At the DFT (r2SCAN) level, K2SrZn2O4 (C2/m) shows a Sr quadrupolar coupling magnitude of 67.8 MHz, a maximum strontium nuclear quadrupole resonance (NQR) frequency of 11.1 MHz, a principal EFG component Vzz at the Zn site of -11.8 ×10²¹ V/m², a Zn quadrupolar asymmetry parameter ηQ of 0.28, a Zn quadrupolar coupling magnitude of 34.7 MHz and a maximum zinc nuclear quadrupole resonance (NQR) frequency of 10.3 MHz. According to DFT (r2SCAN), RbMoO2(AsO4) (Fddd) has a Mo quadrupolar coupling magnitude of 2.85 MHz, a maximum molybdenum nuclear quadrupole resonance (NQR) frequency of 0.806 MHz, a principal EFG component Vzz at the As site of -8.02 ×10²¹ V/m², an As quadrupolar asymmetry parameter ηQ of 0.99, an As quadrupolar coupling magnitude of 60.3 MHz and a maximum arsenic nuclear quadrupole resonance (NQR) frequency of 34.8 MHz.